Mg₇Sn (Fm3̄m, #225)
functional: PBEsol
ρ(300 K): 8.6 μΩ cm

RuIn₂ (P4/mmm, #123)
functional: PBEsol
ρ(300 K): 6.7 μΩ cm

CaZn₂GaSi (I4̄m2, #119), using the CaZn₂AlSi cell parameters
functional: r2SCAN
ρ(300 K): 12.9 μΩ cm

NbIrCo2 (P4/mmm), -1.6% biaxial strain in the (110) plane
functional: PBEsol
ρ(300 K): 11.9 μΩ cm

Ru₂IrNi₂Al₅ (P4mm, #99), uniaxially strained by +3% along [100], zero transverse strain
functional: r2SCAN
ρ(300 K): 13.0 μΩ cm

LuScTe (P4/nmm, #129)
functional: r2SCAN
ρ(300 K): 41.0 μΩ cm

Y₃Mg₂Al (P4/mmm, #123), using the Y₃Ag₂Al cell parameters
functional: r2SCAN
ρ(300 K): 77.2 μΩ cm

NbW₃Ti₂C₃ (P3m1, #156), using the NbW₃Mo₂C₃ cell parameters
functional: r2SCAN
ρ(300 K): 31.2 μΩ cm

ScSnO₂ (R3̄m, #166)
functional: r2SCAN
ρ(300 K): 11.9 μΩ cm

MgIrPtZn (F-43m)
functional: PBEsol
ρ(300 K): 3.5 μΩ cm

V (Im3̄m, #229), -1.5% strain applied along the [111] axis
functional: PBEsol
ρ(300 K): 24.9 μΩ cm
measured: unstrained V (Im-3m): resistivity = 20.2 μΩ cm (300 K)

LaTaSi (P4/nmm, #129)
functional: r2SCAN
ρ(300 K): 42.6 μΩ cm